At the transition-state theory on rev-vdW-DF2//r2SCAN+rVV10 level, the reaction [C4H9S]* + Hf(NMe2)4 → NMe2* + [C4H9S]Hf(NMe2)3 (Hf(NMe2)4 = tetrakis(dimethylamido)hafnium) at a full inhibitor layer of butanethiol (bound by BuSH → C4H9S* + ½ H2; 5.7 per nm²) on bare Ru(0001) surface (1.57 nm² cell, gas at 10 Pa) (remark: not checked against measurements; a surface atom is drawn up, over an unknown barrier; an inhibitor lifts off the surface, over an unknown barrier; from a constrained structure, not a true saddle; the final products' energy is unknown; with estimated vibrations) shows a lg(r_net / s⁻¹) per site, competing pathways excluded, T = 150 °C of -66.6, a lg(r_net / s⁻¹) per site, competing pathways excluded, T = 250 °C of -55.1 and a lg(r_net / s⁻¹) per site, competing pathways excluded, T = 350 °C of -47.3.
At the transition-state theory on optB88-vdW//r2SCAN+rVV10 level, the reaction Ru(dmbd)(CO)3 → C9H9O3Ru* + H* (by C-H scission; Ru(dmbd)(CO)3 = tricarbonyl(2,3-dimethylbutadiene)ruthenium) on bare C54-phase TiSi2(001) (1.57 nm² cell, gas at 10 Pa) (remark: r2SCAN+rVV10 missed its lab check on sticking probabilities; assumes that the H is carried off; other bonds change too; the slab has a lower form) shows a lg(r_net / s⁻¹) per site, competing pathways excluded, T = 150 °C of -0.2, a lg(r_net / s⁻¹) per site, competing pathways excluded, T = 250 °C of 2.0, a lg(r_net / s⁻¹) per site, competing pathways excluded, T = 350 °C of 3.4 and a lg(r_net / s⁻¹) per site, competing pathways excluded, T = 450 °C of 4.0.
At the transition-state theory on optB88-vdW//r2SCAN+rVV10 level, the reaction BCl3 → BCl2* + Cl* on H-capped silicon (100)-(2×1) surface, one H on each atom of the dimers (1.18 nm² cell, gas at 10 Pa) (remark: r2SCAN+rVV10 missed its lab check on sticking probabilities; with estimated vibrations) shows a lg(r_net / s⁻¹) per site, competing pathways excluded, T = 150 °C of -17.3, a lg(r_net / s⁻¹) per site, competing pathways excluded, T = 250 °C of -14.0, a lg(r_net / s⁻¹) per site, competing pathways excluded, T = 350 °C of -11.7 and a lg(r_net / s⁻¹) per site, competing pathways excluded, T = 450 °C of -10.8.
At the transition-state theory on rev-vdW-DF2//r2SCAN+rVV10 level, the reaction [CHO2]* + Ru(EtCp)2 → EtCp* + [CHO2]Ru(EtCp) (Ru(EtCp)2 = bis(ethylcyclopentadienyl)ruthenium) at a full inhibitor layer of HCOOH (bound by HCOOH + OH* → CHO2* + H2O; 1.4 per nm²) on SiOCH, modeled as methylated amorphous SiO2 with 2.8 Si-CH3 and 1.4 OH per nm² (1.45 nm² cell, gas at 10 Pa) (remark: not checked against measurements; from a constrained structure, not a true saddle; one patch of a glass that a learned potential made; the slab may have a lower form; with estimated vibrations) shows a lg(r_net / s⁻¹) per site, competing pathways excluded, T = 150 °C of -33.3, a lg(r_net / s⁻¹) per site, competing pathways excluded, T = 250 °C of -27.2 and a lg(r_net / s⁻¹) per site, competing pathways excluded, T = 350 °C of -23.0.
At the transition-state theory on rev-vdW-DF2//r2SCAN+rVV10 level, the reaction O-H* + MoO2Cl2 → O-MoO2Cl* + HCl at a full inhibitor layer of dichlorodimethylsilane (bound by SiMe2Cl2 + H* → SiC2H6Cl* + HCl; 3.6 per nm²), less one molecule per cell, on a-Al2O3 with a surface OH coverage of 7.2 per nm² (1.11 nm² cell, gas at 10 Pa) (remark: not checked against measurements; one patch of a glass that a learned potential made; the slab has a lower form; with estimated vibrations) shows a lg(r_net / s⁻¹) per site, competing pathways excluded, T = 250 °C of -9.0, a lg(r_net / s⁻¹) per site, competing pathways excluded, T = 400 °C of -7.2 and a lg(r_net / s⁻¹) per site, competing pathways excluded, T = 550 °C of -6.1.
According to transition-state theory on rev-vdW-DF2//r2SCAN+rVV10, the reaction MoO2Br2 → MoO2Br* + Br* at a full inhibitor layer of (dimethylamino)trimethylsilane (bound by SiMe3(NMe2) → SiC5H14N* + ½ H2; 2.0 per nm²) on bare Mo(110) surface (1.54 nm² cell, gas at 10 Pa) (remark: not checked against measurements; its electronic state is in doubt; other bonds change too; the inhibitors move aside, over an unknown barrier; the product can fall back, so it assumes a further step that takes 1 s; with estimated vibrations) has a lg(r_net / s⁻¹) per site, competing pathways excluded, T = 250 °C of 0.7, a lg(r_net / s⁻¹) per site, competing pathways excluded, T = 400 °C of 0.5 and a lg(r_net / s⁻¹) per site, competing pathways excluded, T = 550 °C of 0.4.
According to transition-state theory on rev-vdW-DF2//r2SCAN+rVV10, the reaction [C5H7O2]* + Ru(tmm)(CO)3 → [C5H7O2]Ru(tmm)(CO)2* + CO (Ru(tmm)(CO)3 = tricarbonyl(trimethylenemethane)ruthenium) at a full inhibitor layer of acetylacetone (enol) (bound by Hacac → C5H7O2* + ½ H2; 2.7 per nm²) on bare W(110) surface (1.48 nm² cell, gas at 10 Pa) (remark: not checked against measurements; a higher saddle may lie on the way; from a constrained structure, not a true saddle; the top may be a constrained point on the way into the layer; with estimated vibrations) has a lg(r_net / s⁻¹) per site, competing pathways excluded, T = 150 °C of -30.5, a lg(r_net / s⁻¹) per site, competing pathways excluded, T = 250 °C of -25.5 and a lg(r_net / s⁻¹) per site, competing pathways excluded, T = 350 °C of -21.9.
At the transition-state theory on r2SCAN+rVV10 level, the reaction NH2* + BuSH → SBu* + NH3 (BuSH = butanethiol) on amorphous Si3N4 with 4.3 NH2 and 4.3 NH per 100 Å² of surface (1.16 nm² cell, gas at 10 Pa) (remark: this method missed its lab check on sticking probabilities; its edge-sharing tetrahedra may be unusually reactive; one patch of a glass that a learned potential made; the slab has a lower form) shows a lg(r_net / s⁻¹) per site, competing pathways excluded, T = 150 °C of -6.6, a lg(r_net / s⁻¹) per site, competing pathways excluded, T = 250 °C of -5.7, a lg(r_net / s⁻¹) per site, competing pathways excluded, T = 350 °C of -5.0 and a lg(r_net / s⁻¹) per site, competing pathways excluded, T = 450 °C of -4.5.